{"compound": "HfO2/Si(001) stack", "system": "Si atom (bonded to 1 B at 2.08 Å and 3 Si at 2.32 to 2.37 Å; bonded to the added B; 1.9 Å into the Si from the interface) at a Si dangling bond (backed by two Si and one O) with B in place of the Si (charge 0; 0.9 Å into the Si from the interface) in a stack", "method": "HSE06 ΔSCF", "remark": "atoms' shifts narrowly missed their lab check; one small model of the interface; the frozen core made Si's shifts 12% too large in test molecules", "Si 2p chemical shift relative to the same atom in the absence of the defect [eV]": -0.04}
{"compound": "ferroelectric orthorhombic (Pca2_1) Hf0.5Zr0.5O2(111) sandwiched between short-circuited Pt(111) electrodes", "system": "6 cation planes thick, ordered alloy, fcc Pt strained to fit the film, abrupt single-domain model, polarization counted from cubic fluorite, with 1/2 O removed and 1/2 N added for each outermost cation at its top interface, polarized toward the top interface", "method": "HSE06 band edges on the r²SCAN+rVV10 line-up", "remark": "this method missed its lab check; an electrode reconstructed", "electron Schottky barrier height with polarization pointing away from the interface [eV]": 2.79, "Φn (P pointing toward the interface) [eV]": 2.60, "hole barrier height for polarization directed away from the interface [eV]": 2.96, "hole barrier Φh at the interface with positive bound polarization charge [eV]": 3.15}
{"compound": "α-cristobalite SiO2(101) slab bearing 4.9 single silanols (≡Si-OH) per square nanometer of surface", "system": "band of the O-H stretch of weakly hydrogen-bonded OH bonded to Si (the lower in wavenumber of 2 such; one mode per cell) at the reacting site before the step O-H* + Ir(MeCp)(chd) → O-Ir(chd)* + MeCpH (chd = 1,3-cyclohexadiene), 1.6 nm² per periodic cell", "method": "r²SCAN+rVV10", "remark": "not checked against measurements", "absolute IR intensity A per cell (E-field perpendicular to the surface) [km/mol]": 17}
{"compound": "isolated In adatom at the A step of stepped Rh(111) (square microfacet)", "method": "RPBE", "remark": "the same calculation in r2SCAN+rVV10 missed its lab check on barriers", "terrace hopping barrier, upper terrace [eV]": 0.057, "energy barrier for hops parallel to the step, at its lower edge [eV]": 0.307, "interlayer hopping barrier Ea, upper step edge → lower terrace [eV]": 0.223, "Schwoebel barrier for hopping over the step edge (descent saddle less terrace saddle) [eV]": 0.190, "activation energy for step descent via the exchange mechanism, starting at the upper edge [eV]": 0.820, "saddle-point energy for step descent by exchange relative to the terrace-diffusion saddle point [eV]": 0.787}
{"compound": "amorphous In-Ga oxide (In:Ga = 3:1)", "system": "O atom (bonded to 3 In and 1 Ga; 3.03 Å from the defect) at an O vacancy holding two H (charge 0; as two H on metals; the missing O was bonded to 2 In and 2 Ga; nearest metals Ga at 1.8 Å, In at 2.3 Å, Ga at 2.5 Å, In at 2.6 Å and Ga at 3.5 Å)", "method": "LAK on r²SCAN geometries", "remark": "such values missed their lab check; a learned potential made the glass", "¹⁷O QCC (C_Q) [MHz]": 3.12}
{"compound": "amorphous Zn2SiO4", "system": "reaction Si-O + CH3OH → Si-OCH3 + H-O of one molecule with one Si-O bond, mean over 3 typical bonds", "method": "PBE0-D3(BJ) on r²SCAN+rVV10 geometries", "remark": "the same calculation in r2SCAN+rVV10 missed its lab check on reaction energies; a learned potential made the glass; the search is unsure in glasses with a metal; at some sites the attacked bond doesn't fully break; at some sites it includes a lasting rearrangement of the glass", "ΔEr with respect to the isolated gas molecule and the empty glass host (exothermic if < 0) [eV]": 1.97}
{"compound": "bare m-HfO2(-111) surface", "system": "Si atom (bonded to 3 Cl and Si) of intact adsorbed Si2Cl6, adsorbed at an areal density of 0.76/nm²", "method": "r²SCAN+rVV10", "remark": "at best metastable, as a reacted form is lower", "length of the shortest silicon–chlorine bond [angstrom]": 2.04, "length of the longest silicon–chlorine bond [angstrom]": 2.15, "Si–Si bond length [angstrom]": 2.38, "vertical position with respect to the top non-H surface atom prior to adsorption [angstrom]": 2.2}
{"compound": "the reaction NH3* + F* → NH2* + HF* on Ir(211) precovered with 12.8 F per nm²", "system": "1.09 nm² cell", "method": "r²SCAN+rVV10//rev-vdW-DF2", "remark": "the same calculation in rev-vdW-DF2 missed its lab check on clean surfaces' barriers; it binds differently on the clean surface", "transition-state energy relative to that on the clean surface, both referenced to the gas phase [eV]": 0.81}
{"compound": "the reaction Si2H6* → 2 SiH3* on Si-terminated tetragonal MoSi2(112) precovered with 16.9 F per nm²", "system": "1.24 nm² cell", "method": "rev-vdW-DF2", "remark": "this method missed its lab check on clean surfaces' barriers; the surface itself rearranges; the layer has a lower arrangement that the search missed; the layer rearranges into a higher form than its reference, and a lower one may exist; may include a further rebuilding of the surface; only an estimate, as no saddle converged", "Ea from the adsorbed reactant [eV]": 3.93}
{"compound": "NH2/NH-terminated β-Si3N4(0001) (6.0 NH2 nm⁻², 6.0 NH nm⁻²)", "system": "band of the Si-N stretch of NH bonded to Mo and Si (mixed with the Si-N stretch of NH2 bonded to Si; Mo-N stretch of NH bonded to Mo and Si; one mode per cell) at the reacting site after the step N-H* + Mo(NtBu)2(NMe2)2 → N-Mo(NtBu)2(NMe2)* + HNMe2, 1.5 nm² per periodic cell", "method": "DFT (PBEsol)", "remark": "not checked against measurements; the product may have lower forms; rough, from few k-points", "IR intensity per cell summed over both in-plane directions [km/mol]": 160}
{"compound": "4H-silicon carbide", "space_group": "P6_3mc", "system": "As_Si-Be_Si complex, 4H polytype, charge -1, on the Si site with 4 C at 1.89 to 1.90 Å, atom: Be with 4 C at 1.88 to 1.91 Å, part of the defect", "method": "HSE06 ΔSCF on r²SCAN geometries", "remark": "such values missed their lab check, which had only other elements", "Be 1s XPS chemical shift vs. Be on the Si site (q = -2) [eV]": 0.41}
{"compound": "O-covered InP(110) at a coverage of 16.3 O atoms/nm², starting from the clean surface", "system": "reaction 1/2 O2(g) → O(surface), 1.47 nm² slab cell", "method": "HSE06//r²SCAN+rVV10", "remark": "r2SCAN+rVV10 missed its lab check on metals; a rebuilt layer, which a real surface needn't reach", "integral reaction energy at this coverage, averaged from zero coverage [eV]": -2.94, "average ΔE of reaction over the coverage range from 12.2 per nm² to the present coverage [eV]": -2.90}